DFT results

The (10-10) facet of AuNiPd2 (space group No. 166) (6.4 Å thick film) was studied in r2SCAN meta-GGA, where its surface energy equals 1.58 J/m2.

The (110) facet of BiAsSe (space group No. 62) (7.0 Å thick film) was studied in r2SCAN+D3(BJ)-ATM+SOC (remark: doubtful: it includes the strain energy of another functional's geometry), where its surface energy equals 0.48 J/m2.

The (100) facet of ZnBeSe2 (space group No. 31) (9.5 Å thick film) was studied in HSEsol (remark: doubtful: it includes the strain energy of another functional's geometry), where its surface energy equals 0.48 J/m2.

The (001) surface of PdAu2Al6 (space group Immm) (19.0 Å film) was studied in DFT (PBEsol), where its surface energy equals 1.33 J/m2.

The (100) facet of Si2CSn (space group No. 42) (5.5 Å thick film) was studied in r2SCAN meta-GGA, where its surface energy equals 1.14 J/m2.

The (010) facet of BaCF (space group No. 12) (8.7 Å thick film) was studied in PBEsol+D3 (remark: doubtful: it includes the strain energy of another functional's geometry), where its surface energy equals 0.67 J/m2.

Within HSE06 hybrid DFT, the (110) facet of Al2Co3Mo (space group No. 123) (5.8 Å thick film) (remark: doubtful: it includes the strain energy of another functional's geometry) is found to have a surface energy of 2.87 J/m2.

Within DFT (PBEsol), the (10-10) surface of YbCdSn (space group P-62m) (12.9 Å film) is found to have a surface energy of 0.98 J/m2.

Within HSE06 hybrid DFT, the (11-20) surface of K2AgCoH6 (space group P-3m1) (11.2 Å film) is found to have a surface energy of 0.31 J/m2.

The (10-10) surface of MgScPt (space group P-62m) (12.3 Å film) was studied in r2SCAN+SOC (remark: doubtful: it includes the strain energy of another functional's geometry), where its surface energy equals 1.33 J/m2.

The (11-20) facet of BiSnSc4N2 (space group No. 187) (6.6 Å thick film) was studied in PET-OMat-S (machine-learned potential), where its surface energy equals 1.04 J/m2.

Within PET-MAD-S 1.6 (machine-learned potential), the (100) facet of Zn2IrMg (space group No. 119) (3.8 Å thick film) is found to have a surface energy of 1.03 J/m2.

Within r2SCAN meta-GGA, the (001) facet of Co2Sc5 (space group No. 15) (12.6 Å thick film) is found to have a surface energy of 1.46 J/m2.

Within HSE06 hybrid DFT, the (001) facet of ZnNi8Si2 (space group No. 71) (15.8 Å thick film) (remark: doubtful: it includes the strain energy of another functional's geometry) is found to have a surface energy of 2.35 J/m2.

Within HSE06 hybrid DFT, the (11-20) facet of Zn2BaSb2 (space group No. 164) (4.5 Å thick film) (remark: doubtful: it includes the strain energy of another functional's geometry) is found to have a surface energy of 0.37 J/m2.

The (110) facet of AlCuPt (space group No. 216) (8.2 Å thick film) was studied in HSE06 hybrid DFT (remark: doubtful: it includes the strain energy of another functional's geometry), where its surface energy equals 1.13 J/m2.